Simulation summary

cubic AgW (Pm-3m) / EAM (force field) / mixing energy relative to W and Ag in the Im-3m structure: 801.2 meV atom⁻¹
cubic Ag3W (Fm-3m) / DFT-PBEsol (remark: doubtful: the cell and its end members may not have kept one structure) / mixing energy relative to W and Ag in the Im-3m structure: 800.3 meV atom⁻¹